1. Si-I, carbon-copper pair (C(Si)–Cu(i)), N↑ − N↓ equivalent to 0 μB at q = +1 and 1 μB at q = 0: HISS (remark: one charge is never the lowest (negative U); the pair isn't bound at some charges; such barriers missed their lab check, and real ones can be far lower) Eb (Marcus), electron capture, q = +1 0.09 eV
2. ordered GeSe0.75S0.25 in P-1, substitutional arsenic on the selenium site, chemically ordered alloy, 2i site, 3 Ge neighbors, mean bond length 2.57 Å: r²SCAN+rVV10 shortest As–Ge bond length, q = -1 2.53 Å, displacement of As from the lattice site in charge state -1 0.16 Å
3. bare (110)-oriented molybdenum surface, surface Mo atom (bonded to 10 Mo, and to Cl and Al of the adsorbate; level with the adsorbate-free surface's top heavy atom) beside intact adsorbed AlMe2Cl, adsorbate coverage of 0.89 per nm²: r²SCAN ΔSCF on r²SCAN+rVV10 geometries (remark: its lab check passed, but had no case like this; at best metastable, as a reacted form is lower) Mo 3d5/2 binding energy (referenced to the Fermi level, calibrated to one measured line) 227.70 eV, Mo 3d5/2 binding energy shift relative to the substrate peak -0.20 eV, initial-state Mo 3d5/2 chemical shift referenced to the substrate signal -0.09 eV, screening component of the substrate-referenced molybdenum 3d5/2 binding-energy shift -0.11 eV
4. first transition state in the aqueous cleavage of the W-O bond of WO2(OH)-OWO2OH (a cluster model of WO3) by H2O2 (keeping its O-O bond), 3 further explicit waters, etchant at 1 mol/L, a path on which the metal first binds the new group; at this point: W-O forms: B3LYP-D4/C-PCM W–O distance to the leaving group 2.002 Å, magnitude of the unstable-mode frequency 74 cm-1, incipient W–O bond length 3.296 Å, angle between the forming bond and the leaving-group bond 68 deg